Computed values

formula, space group, theory, cell volume per atom [Å³ per atom]
CdSnSSe, P4/mmm, SevenNet-0 (machine-learned potential), 24
rhombohedral ZrMoSiN, #160, MACE-MPA-0 (machine-learned potential), 14